Simulation summary

crystal & space group & theory & result \\
\hline
tetragonal barium copper phosphide BaCu8P4 & I4/m & r2SCAN & highest phonon frequency ω_max 361 cm-1; mean phonon frequency 174 cm-1; Debye temperature from the first moment of the phonon density of states 333 K; widest phononic band gap 42 cm-1; ZPVE 32.3 meV/atom; constant-volume specific heat (Cv, 298 K) 0.392 J g⁻¹ K⁻¹ \\
trigonal barium calcium selenide Ba2CaSe3 & P-3m1 & r2SCAN+rVV10 & highest phonon frequency ω_max 233 cm-1; highest LO phonon frequency at Γ 233 cm-1; mean phonon frequency 114 cm-1; Debye temperature from the first moment of the phonon density of states 219 K; widest phononic band gap 0 cm-1; ZPVE 21.2 meV/atom \\